First-principles data

crystal	space group	theory	energy separation between the two highest valence bands [eV]
KNaP3	Fmmm	r²SCAN	0.54
C17H14O3S2	P-1	r²SCAN+rVV10	0.00
Rb2PbF4	Pbam	r²SCAN	0.00
TlNbB2O6	Pna21	r²SCAN	0.00